DFT results

Compound  Symmetry  Case  Theory  Remark  Result
alpha-Al2O3  R-3c  La on Al's site next to interstitial O, in its lowest form at each charge  hybrid DFT (HSE06)  not checked against measurements  lowest eigenvalue of the elastic dipole tensor in charge state 0 (positive for lattice expansion) 28.3 eV; intermediate eigenvalue of the elastic dipole tensor in charge state 0 (positive for lattice expansion) 45.9 eV; maximum eigenvalue of the elastic dipole tensor P$_{ij}$ for q = 0 (positive = expansive) 55.7 eV
wurtzite GaN  P63mc  S on N's site next to interstitial F, in its lowest form at each charge  DFT (r2SCAN)  not checked against measurements  lowest eigenvalue of the elastic dipole tensor in charge state 0 (positive for lattice expansion) 23.1 eV; intermediate eigenvalue of the elastic dipole tensor in charge state 0 (positive for lattice expansion) 24.2 eV; maximum eigenvalue of the elastic dipole tensor P$_{ij}$ for q = 0 (positive = expansive) 26.1 eV
4H-SiC  P63mc  vanadium (V, which isn't a vacancy) on Si's site next to interstitial F, in its lowest form at each charge  hybrid DFT (HSE06)  not checked against measurements  lowest diagonal component of the elastic dipole tensor in its principal axes, for charge state -1 and a Fermi level at the valence band edge (positive if it swells the crystal) 15.0 eV; elastic dipole tensor, middle principal component, q = -1, E$_{F}$ at VBM, positive if the defect expands the lattice 18.2 eV; highest elastic dipole principal value for the defect with charge -1, Fermi level at the top of the valence band (expansion positive) 20.0 eV
monoclinic HfO2  P21/c  La on Hf's site next to S on O's site, in its lowest form at each charge  hybrid DFT (HSE06)  not checked against measurements  lowest diagonal component of the elastic dipole tensor in its principal axes, for charge state -1 and a Fermi level at the valence band edge (positive if it swells the crystal) 10.2 eV; elastic dipole tensor, middle principal component, q = -1, E$_{F}$ at VBM, positive if the defect expands the lattice 28.7 eV; highest elastic dipole principal value for the defect with charge -1, Fermi level at the top of the valence band (expansion positive) 40.7 eV
rutile GeO2  P42/mnm  As on Ge's site next to Sb on Ge's site, in its lowest form at each charge  hybrid DFT (HSE06)  not checked against measurements  lowest eigenvalue of the elastic dipole tensor in charge state 0 (positive for lattice expansion) 22.5 eV; intermediate eigenvalue of the elastic dipole tensor in charge state 0 (positive for lattice expansion) 26.9 eV; maximum eigenvalue of the elastic dipole tensor P$_{ij}$ for q = 0 (positive = expansive) 35.5 eV
zinc-blende ZnSe  F$\bar{4}$3m, cubic  H at an interstitial site neighboring N on the Se site, in its lowest form at each charge  DFT (r2SCAN)  not checked against measurements  lowest eigenvalue of the elastic dipole tensor in charge state 0 (positive for lattice expansion) -6.6 eV; intermediate eigenvalue of the elastic dipole tensor in charge state 0 (positive for lattice expansion) -6.6 eV; maximum eigenvalue of the elastic dipole tensor P$_{ij}$ for q = 0 (positive = expansive) -0.9 eV
diamond cubic Si  Fd-3m  Bi on Si's site next to Ga on Si's site, in its lowest form at each charge  hybrid DFT (HSE06)  -  lowest eigenvalue of the elastic dipole tensor in charge state 0 (positive for lattice expansion) 10.8 eV; intermediate eigenvalue of the elastic dipole tensor in charge state 0 (positive for lattice expansion) 11.1 eV; maximum eigenvalue of the elastic dipole tensor P$_{ij}$ for q = 0 (positive = expansive) 11.1 eV
monoclinic ZrO$_{2}$  -  H at an interstitial site neighboring Nb on the Zr site, in its lowest form at each charge  DD-r2SCAN  not checked against measurements  lowest eigenvalue of the elastic dipole tensor in charge state 0 (positive for lattice expansion) -5.1 eV; intermediate eigenvalue of the elastic dipole tensor in charge state 0 (positive for lattice expansion) -2.3 eV; maximum eigenvalue of the elastic dipole tensor P$_{ij}$ for q = 0 (positive = expansive) -0.7 eV
cubic CaF$_{2}$  -  F self-interstitial neighboring Y on the Ca site, in its lowest form at each charge  DFT (r2SCAN)  not checked against measurements  lowest eigenvalue of the elastic dipole tensor in charge state 0 (positive for lattice expansion) 2.0 eV; intermediate eigenvalue of the elastic dipole tensor in charge state 0 (positive for lattice expansion) 2.3 eV; maximum eigenvalue of the elastic dipole tensor P$_{ij}$ for q = 0 (positive = expansive) 2.3 eV
BN  F$\bar{4}$3m, cubic  Si on the B site neighboring O on the N site, in its lowest form at each charge  hybrid DFT (HSE06)  not checked against measurements  lowest eigenvalue of the elastic dipole tensor in charge state 0 (positive for lattice expansion) 4.2 eV; intermediate eigenvalue of the elastic dipole tensor in charge state 0 (positive for lattice expansion) 21.4 eV; maximum eigenvalue of the elastic dipole tensor P$_{ij}$ for q = 0 (positive = expansive) 42.2 eV
beta-Ga2O3  C2/m  S on O's site next to a vacancy of O, in its lowest form at each charge  hybrid DFT (HSE06)  the pair may not be bound; not checked against measurements  lowest diagonal component of the elastic dipole tensor in its principal axes, for charge state +4 and a Fermi level at the valence band edge (positive if it swells the crystal) 7.6 eV; elastic dipole tensor, middle principal component, q = +4, E$_{F}$ at VBM, positive if the defect expands the lattice 18.7 eV; highest elastic dipole principal value for the defect with charge +4, Fermi level at the top of the valence band (expansion positive) 32.3 eV
zircon (ZrSiO$_{4}$)  -  Al at an interstitial site, in the lowest form on its migration path  DFT-PBEsol  not checked against measurements  lowest diagonal component of the elastic dipole tensor in its principal axes, for charge state +3 and a Fermi level at the valence band edge (positive if it swells the crystal) 6.5 eV; elastic dipole tensor, middle principal component, q = +3, E$_{F}$ at VBM, positive if the defect expands the lattice 11.1 eV; highest elastic dipole principal value for the defect with charge +3, Fermi level at the top of the valence band (expansion positive) 17.4 eV
zincite (ZnO)  -  Zn vacancy neighboring In on the Zn site, in its lowest form at each charge  DD-r2SCAN  not checked against measurements  lowest eigenvalue of the elastic dipole tensor in charge state 0 (positive for lattice expansion) 1.9 eV; intermediate eigenvalue of the elastic dipole tensor in charge state 0 (positive for lattice expansion) 8.4 eV; maximum eigenvalue of the elastic dipole tensor P$_{ij}$ for q = 0 (positive = expansive) 9.1 eV
zinc-blende InP  -  In vacancy neighboring Ca on the In site, in the lowest form on its migration path  DFT (r2SCAN)  the pair may not be bound; a rival form or path lies close; this method missed its lab check  lowest diagonal component of the elastic dipole tensor in its principal axes, for charge state -4 and a Fermi level at the valence band edge (positive if it swells the crystal) -4.5 eV; elastic dipole tensor, middle principal component, q = -4, E$_{F}$ at VBM, positive if the defect expands the lattice -2.6 eV; highest elastic dipole principal value for the defect with charge -4, Fermi level at the top of the valence band (expansion positive) -1.9 eV
α-quartz SiO$_{2}$  P3$_{2}$21, trigonal  P on the Si site neighboring Ga on the Si site, in its lowest form at each charge  DD-r2SCAN  the supercell may bias an open shell's anisotropy; not checked against measurements  lowest diagonal component of the elastic dipole tensor in its principal axes, for charge state +1 and a Fermi level at the valence band edge (positive if it swells the crystal) -5.8 eV; elastic dipole tensor, middle principal component, q = +1, E$_{F}$ at VBM, positive if the defect expands the lattice 0.7 eV; highest elastic dipole principal value for the defect with charge +1, Fermi level at the top of the valence band (expansion positive) 4.6 eV
wurtzite AlN  -  Zn on the Al site neighboring S on the N site, in its lowest form at each charge  DFT (r2SCAN)  not checked against measurements  lowest eigenvalue of the elastic dipole tensor in charge state 0 (positive for lattice expansion) 18.3 eV; intermediate eigenvalue of the elastic dipole tensor in charge state 0 (positive for lattice expansion) 19.8 eV; maximum eigenvalue of the elastic dipole tensor P$_{ij}$ for q = 0 (positive = expansive) 19.9 eV